AgIn3As2Te2 (P-4m2) by hybrid DFT (HSE06) => calculated electronic band gap 0.36 eV
SrHfSb2 (R-3m) by r2SCAN+rVV10, for the best-conducting or the mean polarisation (remark: above a zero of ε1 at 0.54 eV that is too damped to count) => lowest plasmon energy (best-conducting or mean polarization) 14.50 eV
BaBS3 (P1) by Meep, on r2SCAN+rVV10 with the gap of HSE06 => efficiency of one zone of a flat lens at a wavelength of 532 nm 44.8 %
Hg2BeTe3 (Cmc21), temperature: 300 by Boltzmann equation in the hybrid HSE06 => average κL at 300 K (HSE06, BTE) 1.25 W/m-K, lattice thermal conductivity along the least conductive direction at 300 K (BTE, HSE06) 1.12 W/m-K, ratio of largest to smallest principal lattice thermal conductivity at 300 K from the phonon Boltzmann equation at the HSE06 level 1.28, avg. phonon linewidth/frequency (300 K, BTE, HSE06) 3.34 %, ratio of coherences' conductivity κC to total lattice thermal conductivity at 300 K (Boltzmann equation, HSE06) 5.82 %
CrVO4 (Cmcm), temperature: 300, grain: 50 by Boltzmann equation in PET-OMat, on a structure that the potential relaxed and DFT didn't => mean phonon thermal conductivity κph at 300 K and 50 nm grain size from the Boltzmann transport equation with a machine-learned interatomic potential 10.51 W/m-K
Na2ZnSiO4 (Pc) by r2SCAN+rVV10 => shear modulus μ 33 GPa, elastic modulus (E) 89 GPa
perovskite DyInO3 by r2SCAN+rVV10 (remark: 4f levels left out) => calculated electronic band gap 3.41 eV
Hf4BN3 (R-3m), spin-orbit: if heavy by Ziman's formula (on r2SCAN's electron-phonon coupling, with PBEsol's spin-orbit correction) => relative increase in electron-phonon resistivity with temperature at 300 K in r²SCAN (spin-orbit correction included, if any) 0.409 % per K
CuAlSeS (I212121) by DFT (r2SCAN) => incompressibility 80 GPa
Y2BeO4 (Pnma), temperature: 300 by Boltzmann equation in PET-MAD, on a structure that the potential relaxed and DFT didn't => MLIP-BTE average phonon linewidth normalized by frequency at 300 K 11.22 %
ScTi4N4 (I4/m) by DFT (r2SCAN) => density 4.94 g/cm^3, E_compound − E_competing phases 37 meV/atom, energy of cohesion 6.47 eV/atom, density of states at the Fermi level 0.32 per eV per atom
La5Pt2O12 (C2/m) by hybrid DFT (HSE06) => calculated electronic band gap 0.51 eV